Computed values

Crystal	Case	Functional	Remark	Zn 2p3/2 core ionization energy (relative to the vacuum level of the surface with no adsorbate, calibrated using one experimental peak) [eV]
hydroxylated (0001) surface of wurtzite ZnO with 5.6 bridging OH groups per nm²	surface Zn atom (bonded to 4 O; 1.4 Å below the adsorbate-free surface's top heavy atom) beside the adsorbed product of the step OH* + NH3 → NH2* + H2O, surface concentration Γ = 0.92 nm⁻²	HSE06 ΔSCF on r2SCAN+rVV10 geometries	the slab has an unscreened polarization field; the slab's own field lowers the top's lines by roughly 0.2 eV against the substrate's; its calibration, in a metal, may not carry over; the product may have lower forms	1024.84